Simulation summary

monoclinic Ni3Rh2Ir2 (space group #12) by r²SCAN → Ni-3d N(E_F) per eV per Ni atom 1.05, Rh-4d N(E_F) per eV per Rh atom 1.02, Ir-5d N(E_F) per eV per Ir atom 1.08
orthorhombic Ca6Ni2Bi (space group #71) by r²SCAN → Ca-3d N(E_F) per eV per Ca atom 0.35, Ni-3d N(E_F) per eV per Ni atom 0.40, Bi-6s N(E_F) per eV per Bi atom 0.008, Bi-6p N(E_F) per eV per Bi atom 0.18